{"formula": "Al(C2H5)3 on CH3-covered, Al-terminated Al3Ta(110) (CH3 coverage 7.2 nm⁻²)", "case": "lateral cell area: 1.4 nm²", "xc": "rev-vdW-DF2", "remark": "this method missed its lab check on clean surfaces; it may split as it lands; an adsorbed state may be short-lived; the layer has a lower arrangement that the search missed; it binds differently on the clean surface", "ΔΔE_ads vs. clean surface (positive = weaker binding) [eV]": 0.76}